## a-InGaZnO4 model prepared by cooling at 270 K/ps, O atom (neighbours Ga at 1.85 Å (which has 4 O), Zn at 1.91 Å (4 O), Zn at 1.97 Å (4 O)), defect-free, quenched sample 1, 1 eV broadening, energy scale calibrated to ZnO's measured peak
r²SCAN with half a core hole results
remark: such values missed their lab check; a learned potential made the glass
onset of the O K-edge absorption (where the cross-section reaches 0.25 Mb): 531.69 eV
centroid of the O K-edge absorption (over 528 to 548 eV): 538.74 eV
peak energy of the O K-edge absorption (1st of 2 peaks): 535.8 eV
peak energy of the O K-edge absorption (2nd of 2 peaks): 540.6 eV

## freestanding (110)-oriented film of rocksalt MgO (Fm-3m, 10 cation layers thick), 2×2 cell, with 7 H2O taken up on each face per 50 Å² cell
r²SCAN+rVV10 results
remark: not checked against measurements
energy relative to the bulk rock salt (Fm-3m) phase and free H2O at 0 K: -185.9 meV per cation

## monoclinic HfO2 in P21/c, no. 14, silicon replacing hafnium neighboring a fluorine interstitial defect, charge -1, C1 symmetry, local vibrational mode: the 2nd highest of 4, mainly a stretch of O-Si
HSE06 at r²SCAN's lattice results
remark: its lab check passed, but had no case like this
harmonic wavenumber: 1047 cm-1

## initially clean anatase TiO2(101) after adsorption of 2.6 HBr/nm², 1.16 nm² cell
r²SCAN+rVV10 results
remark: from a provisional projection
mean H-O ICOHP (added H bonded to 1 O): -9.16 eV
mean H-O bond order ICOBI (added H bonded to 1 O): 0.75

## beta-Si3N4 in P63/m, no. 176, yttrium replacing silicon, charge +1, spin 1, about Cs symmetry, nucleus: Si with 4 N at 1.69 to 1.78 Å, 1.78 Å from the atom with the most spin
r²SCAN on HSE06 geometries results
net spin on the atom (in its Voronoi cell): -0.007 electrons

## amorphous InZnO_x (In/Zn = 1/5), O atom (bonded to 1 In and 3 Zn; 2.62 Å from the defect) at an O vacancy (charge 0; the missing O was bonded to 1 In and 3 Zn; nearest metals Zn at 1.6 Å, Zn at 1.7 Å, In at 2.2 Å, Zn at 2.6 Å and Zn at 3.1 Å)
LAK on r²SCAN geometries results
remark: such values missed their lab check; a learned potential made the glass
quadrupole coupling C_Q of ¹⁷O: -2.49 MHz

## Al in Fm-3m, no. 225, freestanding nanowire (growth direction [100], diameter 0.55 nm), 6 atoms per repeat
DFT-r2SCAN results
remark: not checked against measurements; partly reconstructed from the ideal cut
excess energy over the bulk crystal (0 K): 0.910 eV/atom
excess energy per nominal surface area (0 K): 1.27 J/m²

## freestanding Hf0.5Zr0.5O2 membrane with (100) faces and 8 cation layers, derived from the antipolar orthorhombic Pbca polymorph, indexed on a 10.0 × 5.2 × 5.1 Å cell, Hf and Zr in alternate planes, bare
PBEsol on r²SCAN+rVV10 geometries results
remark: not checked against measurements
surface energy (mean of both faces): 1.83 J/m2
energy relative to the bulk monoclinic (P21/c) phase: 419.3 meV per cation
energy of the crystal that it was cut from relative to the bulk monoclinic (P21/c) phase: 40.9 meV per cation
magnitude of the difference between its faces' vacuum levels: 0.00 eV

## one Sc atom on free-standing graphene with a divacancy
HSE06+rVV10 on r²SCAN+rVV10 geometries results
remark: the same calculation in r2SCAN+rVV10 missed its lab check
binding energy (at its deepest site, against the free atom, positive if bound): 5.66 eV
energy relative to the free atom (at the transition state for passing through): -4.56 eV
energy relative to an adatom on the pristine sheet (at its deepest site): -4.46 eV
energy relative to an adatom on the pristine sheet (at the transition state for passing through): -3.36 eV

## RuSi in Pm-3m, no. 221, (110) cleavage, cut between atomic planes 2.06 Å apart, with Ru and Si outermost on both sides
r²SCAN+rVV10 on r²SCAN geometries results
remark: not checked against measurements
relaxed work of separation (both faces together, in the 1×1 cell): 4.01 J/m²
rigid work of separation (both faces together, unrelaxed): 4.36 J/m²
peak traction (in rigid separation, estimated at r2SCAN's peak opening): 32.6 GPa

## O in place of one N atom 2.4 Å below the N-terminated ε-TaN(10-11) surface
r²SCAN+rVV10 on rescaled rev-vdW-DF2 geometries results
remark: the same calculation in rev-vdW-DF2 missed its lab check on pure metals; metastable, as the impurity lies lower away from the site
substitution energy (O taken from gaseous H2O minus H2, N returned to gaseous NH3 minus 3/2 H2): 0.40 eV
segregation energy (from the like site 4.8 Å deep, negative if this site is favored): -0.02 eV

## TS3 (Si–N bond cleavage, Si nitride model cluster Si(OH)3-N(SiH3)2, aqueous HF2⁻ etchant), 3 further explicit waters, etchant at 1 mol/L, associative path; at this point: Si-N breaks
B3LYP-D4/C-PCM results
Si-N distance (bond to the leaving group): 2.384 Å
magnitude of the imaginary frequency: 189 cm-1